Calculated properties

When CaO$_3$Ti in P4mm, no. 99 is calculated with rev-vdW-DF2, the CBM effective mass is 0.63 m0.
When La2NSF in C2/m is calculated with DFT-PBEsol (remark: doubtful), the CBM effective mass is 0.95 m0.
When AgIMg$_2$O$_6$ in R3, no. 146 (R3-ordered, unlike-pair fraction 88%) is calculated with DFT-r2SCAN, the CBM effective mass is 0.36 m0.
We ran MGGAC on BeCdHgS$_3$ in Imm2, no. 44 and found that its CBM effective mass is 0.22 m0.
When C$_4$H$_4$N$_8$ in P2$_1$/c, no. 14 (P = 1.5 GPa) is calculated with rVV10, the CBM effective mass is 1.50 m0.
When BaI$_6$K$_2$Sn in R3, no. 146 is calculated with DFT-r2SCAN, the CBM effective mass is 0.90 m0.
We ran DFT-HSE06 on BIn$_2$N$_5$Sc$_2$ in R3m, no. 160 and found that its CBM effective mass is 0.36 m0.
We ran GLLB-SC on CBr3F in Pnma (remark: doubtful) and found that its CBM effective mass is 1.62 m0.
When Cd$_5$HgS$_4$Te$_2$ in P3m1, no. 156 is calculated with DFT-HSE06, the CBM effective mass is 0.11 m0.
When marcasite FeS2 in Pnnm (+2.4% uniaxial strain along [010], other dimensions held) is calculated with optB88-vdW, the CBM effective mass is 1.45 m0.
When BiMn$_2$Na$_3$O$_6$ in C2, no. 5 (+1.5% equibiaxial strain in (001)) is calculated with EV93, the CBM effective mass is 1.78 m0.
When C$_{12}$H$_{12}$CrO$_6$ in R3, no. 146 (P = 1.5 GPa) is calculated with HSE06+D3(BJ) (remark: doubtful: the result may have an error that comes from the set-up or the analysis), the CBM effective mass is 3.47 m0.
When LaInS2 in R-3m is calculated with DFT-PBEsol, the CBM effective mass is 1.18 m0.
We ran DFT (LDA) on RbZnCoH6 in P312 and found that its CBM effective mass is 1.58 m0.
We ran vdW-DF-C09 on Ag$_2$BaS$_3$SeSi in P2$_1$, no. 4 and found that its CBM effective mass is 0.20 m0.
When Cd6S2SeTe3 in Cm (+2% biaxial strain in the (001) plane, other dimensions held) is calculated with mTASK, the CBM effective mass is 0.16 m0.
We ran rVV10 on C$_{22}$H$_{10}$Cl$_4$N$_2$ in P$\bar{1}$, no. 2 (P = 4 GPa) and found that its CBM effective mass is 1.17 m0.
We ran DFT (LDA) on C$_7$H$_6$N$_2$ in P2$_1$, no. 4 and found that its CBM effective mass is 3.14 m0.
We ran DFT (LDA) on Ge$_2$O$_7$Sc$_2$ in C2/m, no. 12 (P = 9 GPa) and found that its CBM effective mass is 0.61 m0.
We ran DFT (LDA) on ordered Mg$_{0.4}$Zn$_{0.6}$Se$_{0.8}$Te$_{0.2}$ in Imm2, no. 44 and found that its CBM effective mass is 0.12 m0.
We ran WC on CuGaOS in P21/c (remark: doubtful: the gap is so narrow that the bands may be inverted) and found that its CBM effective mass is 0.13 m0.
When ordered Mg$_{0.8}$Zn$_{0.2}$Se in R3m, no. 160 is calculated with DFT-r2SCAN, the CBM effective mass is 0.20 m0.
We ran DFT (LDA) on Cl$_2$O$_2$Pb$_2$Zn in C2/m, no. 12 and found that its CBM effective mass is 0.43 m0.
When C12H12S4 in C2/m (at 4.5 GPa) is calculated with rVV10, the CBM effective mass is 1.48 m0.
We ran rVV10 on C$_9$H$_5$N in P$\bar{1}$, no. 2 (+1.5% (001) biaxial strain, out-of-plane dimension fixed) and found that its CBM effective mass is 2.11 m0.
When B$_2$CdO$_4$ in Cccm, no. 66 is calculated with DFT-PBEsol, the CBM effective mass is 0.49 m0.
We ran DFT-PBEsol on Cu$_2$HgS$_2$SeSiTe in P1, no. 1 (-3% equibiaxial strain in (001)) and found that its CBM effective mass is 0.08 m0.
When MgMnMo$_2$O$_8$ in P2, no. 3 (+1% equibiaxial strain in (010)) is calculated with DFT-r2SCAN, the CBM effective mass is 1.55 m0.
We ran DFT (LDA) on ordered Hg$_{0.2}$Zn$_{0.8}$Te in R3m, no. 160 and found that its CBM effective mass is 0.06 m0.
We ran DFT (LDA) on C$_{12}$Cl$_8$N$_4$Se$_2$ in C2/m, no. 12 (remark: doubtful: the gap is so narrow that the bands may be inverted) and found that its CBM effective mass is 7.02 m0.
When HfPtS$_6$Zr in P3m1, no. 156 is calculated with N12, the CBM effective mass is 0.63 m0.
We ran DFT-r2SCAN on MgSnF6 in P-31c and found that its CBM effective mass is 0.64 m0.